First-principles data

BaSrMgTaO6 in F-43m, neutral O vacancy, 40-atom cell, from the pure elements | r²SCAN+D3(BJ)-ATM | E_f -0.15 eV
hafnium monoboride (HfB) in Cmcm | optB88-vdW (remark: doubtful: it includes the strain energy of another functional's geometry) | heat of formation -0.74 eV per atom; vs measured: HfB (phase not stated): formation enthalpy -47 kcal/mol (298 K)